Computed values

Nb5Mn4Ru (P4/mmm) by PET-OMat-S (machine-learned potential) => enthalpy of formation -0.1 eV atom⁻¹
PtZrGe (Pnma, No. 62), +1% equibiaxial strain in (001), other strain components zero by r2SCAN => mean nearest-neighbour distance 2.630 Å, shortest Ge–neighbor distance in the first coordination shell 2.542 Å, maximum distance from Ge to its first-shell neighbors 2.921 Å